DFT results

[DFT-LDA] TaZrMg (No. 67): density of states N(E) averaged over approximately E_F ± 0.2 eV = 1.002 states/eV per atom